ZnCuSb (space group #216) by r²SCAN => Im ε_inter at ħω = 3 eV 21, Im ε_inter at ħω = 5 eV 6.4
GaZnLa2 (space group #123) by r²SCAN => Im ε_inter at ħω = 3 eV 9.7, Im ε_inter at ħω = 5 eV 6.3
CrMnRhGa (space group F-43m) by r²SCAN => Im ε_inter at ħω = 0.5 eV 25, Im ε_inter at ħω = 0.75 eV 16, Im ε_inter at ħω = 1 eV 14, Im ε_inter at ħω = 1.25 eV 16, Im ε_inter at ħω = 1.5 eV 18, Im ε_inter at ħω = 2 eV 20
RhW4Nb5 (space group #123) by r²SCAN => Im ε_inter at ħω = 3 eV 18, Im ε_inter at ħω = 5 eV 20
PdSc6As2S3 (space group #12) by r²SCAN => Im ε_inter at ħω = 0.5 eV 50, Im ε_inter at ħω = 0.75 eV 33, Im ε_inter at ħω = 1 eV 24, Im ε_inter at ħω = 1.25 eV 17, Im ε_inter at ħω = 1.5 eV 11, Im ε_inter at ħω = 2 eV 8.4
NbAgZn6 (space group P4/mmm) by r²SCAN => Im ε_inter at ħω = 3 eV 19, Im ε_inter at ħω = 5 eV 11
In2Pt2Ca (space group #11) by r²SCAN => Im ε_inter at ħω = 0.5 eV 59, Im ε_inter at ħω = 0.75 eV 45, Im ε_inter at ħω = 1 eV 35, Im ε_inter at ħω = 1.25 eV 27, Im ε_inter at ħω = 1.5 eV 21, Im ε_inter at ħω = 2 eV 16
Al8Cu2Co3 (space group #65) by r²SCAN => Im ε_inter at ħω = 3 eV 14, Im ε_inter at ħω = 5 eV 10